{"formula": "AuCo2NiSn4", "sg": "P2/m, #10", "xc": "DFT-PBEsol", "mean interatomic distance between nickel and its 8 nearest neighbouring atoms [Å]": 2.560, "mean interatomic distance between cobalt and its 8 nearest neighbouring atoms [Å]": 2.622}